Calculations on Zn16PdCa2 (space group R3m, rhombohedral) with r²SCAN yield a unscreened plasma energy of free electrons of 4.47 eV, a least unscreened plasma energy over polarisations of 4.19 eV, a lowest plasmon of 11.74 eV, a plasmonic quality −ε1/ε2 at 633 nm of 0.67, a sunlight absorbed by an opaque piece of 26 % and a daylight through a 10 nm film of 20 %.